Computed values

Calculations on La2O2(SO4) [C2/c] with HSE06 with spin-orbit coupling yield an excess of the least direct gap over the band gap by HSE06 with spin-orbit coupling of 0.17 eV and a narrowing of HSE06's band gap by spin-orbit coupling of 0.00 eV.
Calculations on the (110) surface of TiFe2B4 [Immm] with r²SCAN yield a work function of 4.6 eV.